{"formula": "WZrS2Se2", "sg": "P3m1", "case": "under biaxial strain of -0.8% in the (0001) plane", "xc": "r2SCAN+rVV10", "remark": "without LO-TO splitting", "highest optical phonon frequency at Γ [cm^-1]": 394}
{"formula": "CdHe2TiF6", "sg": "Fm-3m", "xc": "DSH", "calculated VBM–CBM gap [eV]": 10.9}